First-principles data

Within LDA, MgSr (Pm3̄m, No. 221) (at 2 GPa) is found to have an atomic volume of 31.0 Å³ per atom.
FePd (R3̄m, No. 166) was studied in PBE, where its ρ_calc equals 9.677 g/cm³, its average nearest-neighbor distance ⟨d_NN⟩ equals 2.681 Å, its cell length a equals 2.720 Å, its c-axis lattice parameter equals 13.04 Å and its mean distance between the iron site and the 12 closest atoms equals 2.700 Å.